DFT results

crystal & symmetry & system & method & largest atomic spin magnetic moment [μB] \\
\hline
Ba3Ti2S6 & I4/mmm & +1% biaxial strain in the (001) plane & HSE06 & 0.834 \\